Calculated properties

According to DFT (PBEsol), Rh2In3Sn in Fmm2 (remark: doubtful) has an energy of mixing from RhSn2 and RhIn2 in the I4/mcm structure of -5.070 meV/atom.